First-principles data

triclinic CuAlSnF7 [No. 1] was studied in r2SCAN+rVV10, where its calculated density equals 4.27 g/cc, its energy relative to competing phases equals 108 meV per atom and its E_coh per atom equals 4.56 eV/atom. monoclinic Zn2OSe [No. 4] was studied in r2SCAN+rVV10, where its calculated density equals 5.52 g/cc, its energy relative to competing phases equals 46 meV per atom and its E_coh per atom equals 3.43 eV/atom. orthorhombic cadmium polonide (CdPo) [No. 58] was studied in DFT-PBEsol, where its calculated density equals 7.46 g/cc, its energy relative to competing phases equals 28 meV per atom and its DOS at the Fermi level equals 0.01 per eV per atom. Measurements on CdPo (sphalerite, F-43m) find a density of 7.2 g/cm³. Within DFT-r2SCAN, hexagonal strontium carbonate (SrCO3) [No. 190] is found to have a calculated density of 3.18 g/cc, an energy relative to competing phases of 100 meV per atom and an E_coh per atom of 5.95 eV/atom. As measured, SrCO3 (strontianite, Pnma) has a density of 3.72 g/cm³. Within r2SCAN+rVV10, monoclinic silica (SiO2) [No. 5] is found to have a calculated density of 1.96 g/cc, an energy relative to competing phases of 34 meV per atom and an E_coh per atom of 6.53 eV/atom. When SiO2 (phase not stated) is measured, the cohesive energy is 6.41 eV per atom. When SiO2 (α tridymite, C2/c) is measured, the density is 2270 kg/m³. orthorhombic Ni3Cu3Te [No. 38] was studied in DFT-r2SCAN, where its calculated density equals 8.31 g/cc, its energy relative to competing phases equals 38 meV per atom, its E_coh per atom equals 4.01 eV/atom and its DOS at the Fermi level equals 0.64 per eV per atom. tetragonal Cu4Bi2O [No. 139] was studied in r2SCAN+rVV10, where its calculated density equals 10.27 g/cc, its energy relative to competing phases equals 301 meV per atom, its E_coh per atom equals 3.52 eV/atom and its DOS at the Fermi level equals 0.34 per eV per atom. Within r2SCAN+rVV10, SrNbVO6 [P212121] is found to have a calculated density of 4.61 g/cc, an energy relative to competing phases of -3 meV per atom and an E_coh per atom of 6.44 eV/atom.